First-principles data

According to LC-ωPBE-D3(BJ)/SMD//B3LYP-D4, the aqueous cleavage of the Ge-O bond of Ge(OGeH3)2(OH)-OGeH3 (a cluster model of GeO2) by acid hydrolysis with H3O⁺ (3 further explicit waters, etchant at 1 mol/L, associative path) (remark: this method missed its lab check; probably too high, as the hydronium must stay beside the bond) has a ΔG‡ at 25 °C (maximum rise in G from the reactants or any prior minimum) of 50.4 kJ mol⁻¹ and a per-bond log10 TST rate (rate in s⁻¹) for 1 M etchant at T = 25 °C of 4.0.